Task: estimate the DFT-HSE06 result for In on Ga's site next to a vacancy of Ga in wurtzite GaN (P63mc) (charge -2, spin 1/2, about Cs symmetry, nucleus: Ga with 4 N at 1.94 to 1.95 Å, 4.4 Å from the atom with the most spin, mean of 2 alike).
Answer: quadrupole coupling eQVzz/h of ⁶⁹Ga 2.47 MHz, field-gradient asymmetry η 0.45, net spin on the atom (in its Voronoi cell) 0.001 electrons, net p spin on the atom (in its PAW sphere) 0.001 electrons and net d spin on the atom (in its PAW sphere) 0.001 electrons